Computed values

Q: What does LDA give for a film with its surfaces parallel to the (111) planes of Al₃Ti (~9 Å thick, outermost Al replaced by Ir)?
A: The N(E) within ~0.2 eV of E_F is 0.765 states/eV per atom.

Q: What does PBEsol give for a tetragonal Ge₃LaRu(100) slab [No. 107] (8.8 Å thin film)?
A: The N(E) within ~0.2 eV of E_F is 0.497 states/eV per atom.

Task: estimate the HSE12s result for a film with its surfaces parallel to the (101̄0) planes of Ca₂InPd₄Sn (with a thickness of about 8 Å).
Answer: N(E) within ~0.2 eV of E_F 0.405 states/eV per atom

Task: estimate the r2SCAN result for an orthorhombic Ag₅Sn(010) slab [No. 65] (18.1 Å thin film).
Answer: N(E) within ~0.2 eV of E_F 0.343 states/eV per atom

Task: estimate the r2SCAN+rVV10 result for a rhombohedral Fe₆Ge₄Zr(0001) slab [No. 166] (13.1 Å thin film) (remark: not the ground state).
Answer: N(E) within ~0.2 eV of E_F 0.447 states/eV per atom, spin polarisation near the Fermi level -16.54 % and largest local magnetic moment (spin contribution) 2.954 Bohr magnetons

Q: What does HLE17 give for tetragonal MnNi₂Zn [No. 139]?
A: The N(E) within ~0.2 eV of E_F is 0.331 states/eV per atom, the average Fermi velocity is 6.652 10⁵ m/s, the spin polarisation near the Fermi level is -18.70 % and the largest local magnetic moment (spin contribution) is 3.934 Bohr magnetons.

Task: estimate the mBEEF result for orthorhombic AuV₅ [No. 65].
Answer: N(E) within ~0.2 eV of E_F 0.911 states/eV per atom

Task: estimate the MS-B86bl result for a tetragonal Au₂Pd₂V(110) slab [No. 139] (5.9 Å thin film).
Answer: N(E) within ~0.2 eV of E_F 0.876 states/eV per atom

Q: What does HSE06 give for the (110) surface of Ti2NiAu [P4mm] (6.7 Å film)?
A: The N(E) within ~0.2 eV of E_F is 0.466 states/eV per atom.

Q: What does LDA give for a tetragonal AuTa(110) slab [No. 123] (12.2 Å thin film)?
A: The N(E) within ~0.2 eV of E_F is 0.908 states/eV per atom.

Q: What does LDA give for the (11-20) surface of SnC [R-3m] (5.3 Å film) (remark: doubtful: this method may have relaxed the cell to another structure than the given one)?
A: The N(E) within ~0.2 eV of E_F is 0.396 states/eV per atom.

Task: estimate the HSE06 result for inverse Heusler CoGaMn₂ [No. 216] (remark: doubtful: the run may have ended in a false, metastable or unconverged electronic or spin state).
Answer: N(E) within ~0.2 eV of E_F 0.195 states/eV per atom, spin polarisation near the Fermi level 44.04 % and largest local magnetic moment (spin contribution) 3.697 Bohr magnetons

Task: estimate the LDA result for a trigonal F₆NbZn(112̄0) slab [No. 149] (12.5 Å thin film).
Answer: N(E) within ~0.2 eV of E_F 1.177 states/eV per atom

Q: What does r2SCAN+SOC give for a rhombohedral AgCu₈(0001) slab [No. 148] (12.5 Å thin film) (remark: doubtful)?
A: The N(E) within ~0.2 eV of E_F is 0.334 states/eV per atom.

Task: estimate the HSEsol result for a trigonal Ga₂Ir₂LaSr(112̄0) slab [No. 164] (6.4 Å thin film).
Answer: N(E) within ~0.2 eV of E_F 0.489 states/eV per atom

Task: estimate the vdW-DF2 result for tetragonal GeV₇ [No. 139].
Answer: N(E) within ~0.2 eV of E_F 1.454 states/eV per atom